- Ca2Co3Au (space group R-3m), -1% biaxial strain in the (10-10) plane: HISS (remark: doubtful) volume 19.3 Å³/atom
- CdRbSbBr₃Cl₃ (space group P1, triclinic), [100] axis strained uniaxially by -0.8%: r2SCAN lowest optical phonon at the zone centre (negative if imaginary) 26.09 cm⁻¹, mean electronic relative permittivity 3.237, long-wavelength refractive index (mean over directions) 1.799
- CrIr5 (space group P-62m): HSE06 calculated band gap 0.00 eV
- SnNi₄Lu (space group Cmmm, orthorhombic): LDA density of states within about 0.2 eV of the Fermi level 0.740 states/eV per atom
- GeNb3C3Sn (space group Pmm2): HSE06 density of states within about 0.2 eV of the Fermi level 0.373 states/eV per atom
- WMoPt4 (space group P4/mmm): SevenNet-l3i5 (machine-learned potential) (remark: without LO-TO splitting) highest zone-center phonon frequency 211 cm-1
- LaPdSb (space group F-43m), on the lattice of ErPdSb: HSE06 calculated band gap 0.64 eV
- Zn₂ScSbO₆ (space group R3, rhombohedral), [0001] axis strained uniaxially by +1.2%: HSE06+BSE refractive index at 589 nm with excitons 2.061
- LaRuCuB2 (space group I-4m2): HSE12s bulk modulus 132 GPa
- SnSr₂Te₃Se (space group Ama2, orthorhombic): PBEsol0+SOC calculated smallest direct gap 2.573 eV
- Rh₂RuCuSc₈ (space group I4/mmm, tetragonal): r²SCAN+SOC formation energy -0.50 eV/atom
- In₄Al₃P₆Bi (space group Cm, monoclinic): PBEsol mean electron effective mass 0.08 m_e